Calculated properties

Calculations on the gas-phase dissociation Si(SiH3)F2⁻ → Si(SiH3)F⁻ + F with ωB97M-V//ωB97X-D3(BJ) (remark: not checked against measurements) yield a dissociation energy at 0 K of 6.11 eV.
Calculations on Mg on Si's site next to interstitial H in 4H-SiC [P63mc] (4H polytype, charge +1, spin 1, on the quasi-cubic site of Si, about Cs symmetry, nucleus: Si with 4 C at 1.85 to 1.90 Å, 3.74 Å from the atom with the most spin) with r2SCAN on HSE06 geometries (remark: the isotropic part lacks core polarization) yield an isotropic ²⁹Si hyperfine coupling a of 9.84 MHz and an axial ²⁹Si hyperfine coupling b (A∥ = a + 2b) of 0.22 MHz.
With r2SCAN+rVV10, we obtain for the reaction O(surface) + Cl2(g) → 2 Cl(surface) + 1/2 O2(g) on initially clean bixbyite In$_{2}$O$_{3}$(111) with 6.8 O atoms per nm² each replaced by 2 Cl (1.78 nm² surface cell) (remark: not checked against measurements; a rebuilt layer, which a real surface needn't reach) a mean reaction energy (from zero up to this coverage) of -1.08 eV.
With DD-r2SCAN, we obtain for an oxygen–tin divacancy in tetragonal rutile tin(IV) oxide (global-minimum configuration found for each charge state) (remark: not checked against measurements) a relaxation volume (charge -2, Fermi level at the valence band top) of 6.5 Å³, a relaxation volume (charge -2, Fermi level at the conduction band bottom) of -10.7 Å³, a slope of the formation energy with tensile biaxial strain in the (001) plane (charge -2, Fermi level at the valence band top) of -175 meV/% and a slope of the formation energy with tensile strain under uniaxial stress along [100] (charge -2, Fermi level at the valence band top) of -35 meV/%.
Calculations on CHCHCHC(CH)CHC adsorbed on Ru(0001) precovered with 2.0 CN per nm² (1.02 nm² cell) with r2SCAN+rVV10//rev-vdW-DF2 (remark: the same calculation in rev-vdW-DF2 missed its lab check on clean surfaces) yield a formation energy (against CH4(g) and H2(g)) of 6.69 eV and a change in adsorption energy from the clean surface (positive if weaker) of 0.18 eV.
Calculations on In on Al's site in alpha-Al2O3 [R-3c] (neutral, 1e20 defects/cm³) with r2SCAN + T-matrix and Boltzmann transport (remark: this method missed its lab check) yield a mean phonon-defect scattering rate from the force-constant change alone (2 THz) of 0.16 ns⁻¹, a mean phonon-defect scattering rate from the force-constant change alone (3 THz) of 0.89 ns⁻¹, a mean phonon-defect scattering rate from the force-constant change alone (4 THz) of 3.2 ns⁻¹, a mean phonon-defect scattering rate from the force-constant change alone (6 THz) of 29 ns⁻¹, a mean phonon-defect scattering rate from the force-constant change alone (8 THz) of 77 ns⁻¹ and a mean phonon-defect scattering rate from the force-constant change alone (12 THz) of 96 ns⁻¹.
Calculations on the reaction Ir(CH2CHCHCH2)(Cp)* → Ir(CH2CHCCH2)(Cp)* + H* on Ir(111) with RPBE//rev-vdW-DF2 (remark: the reactant is unbound in this method, so this means little) yield an activation barrier from the adsorbed reactant of 0.42 eV.
With r2SCAN+rVV10, we obtain for the reaction MoOCl4* + H2 → MoHCl4(OH)* on amorphous Ta2O5 with 4.7 OH per nm², carrying the product of MoCl5 → MoCl4* + Cl* (with one of the surface's O pulled off it and onto the Mo in the product's settled form) (1.27 nm² cell) (remark: one patch of a glass that a learned potential made; the precursor's own reaction is doubtful; the reference surface relaxed to a lower form; the slab has a lower form) a Bader charge of the reacting O atom at the transition state of -0.88 e and a Bader charge of the reacting Mo atom at the transition state of 2.16 e.
With DFT-PBEsol, we obtain for B3-type AlN with Dy at 16.7% cation-site occupancy (cell and ions relaxed to zero stress, single Al$_{40}$Dy$_{8}$N$_{48}$ SQS cell) (remark: not checked against measurements) a lattice constant a of 4.516 Å.
With r2SCAN-D4//PBE0-D3(BJ), we obtain for the gas-phase reaction Hf(OiPr)4 + HF → HfF(OiPr)3 + iPrOH (remark: not checked against measurements) a reaction enthalpy at 298 K of -50.4 kJ/mol.
Calculations on gaseous Y(EtCp)2 (name: bis(ethylcyclopentadienyl)yttrium) with ωB97X-D3(BJ) yield a zero-point energy of 7.687 eV.
Calculations on O trapped at a vacancy of N in TiN [Fm-3m] (O next to 6 Ti) with DFT (r2SCAN) yield a Bader charge of O of -1.45 e and a Bader volume of O of 10.9 Å³.